Computed values

When HfMoN2 [#123] is calculated with PBEsol, the B0 is 320 GPa.
When Mg3HgSTe3 [Pmm2] is calculated with PET-OMat-S (machine-learned potential), the B0 is 36 GPa.
When bcc sodium is calculated with PBE, the B0 is 8 GPa. As measured, Na (Im-3m) has a bulk modulus of 7 GPa.
When TiPtSi [Pnma] is calculated with PBE, the B0 is 189 GPa.
When Pd [Fm-3m] is calculated with AM05, the B0 is 204 GPa. Experiment gives it a bulk modulus of 189 GPa (fcc).
When Co2PtSi6 [#164] is calculated with SevenNet-0 (machine-learned potential), the B0 is 163 GPa.
When LiFeNO4 [#62] is calculated with MACE-MPA-0 (machine-learned potential) (remark: not the ground state), the B0 is 98 GPa.
When ordered Ga0.75Al0.25As [#115] is calculated with PBE, the B0 is 63 GPa.
We ran PET-MAD-S 1.6 (machine-learned potential) on cubic perovskite cesium tin fluoride and found that its B0 is 50 GPa.
We ran LDA on ZrN (zirconium mononitride) [#225] (with the lattice vectors of TiN) and found that its B0 is 718 GPa. In experiments on unstrained ZrN (cubic rocksalt, Fm-3m), the bulk modulus is 249 GPa.
We ran PET-OMAD-S (machine-learned potential) on HfTa5C6 [#164] and found that its B0 is 294 GPa.
When ordered GaP0.5As0.5 [#115] (with the lattice vectors of Al2PAs) is calculated with PBE+D4, the B0 is 76 GPa.